DFT results

Task: estimate the r2SCAN meta-GGA result for the PdSrSi (0 0 1) surface in No. 198 (13.0 Å thin film).
Answer: WF 3.2 eV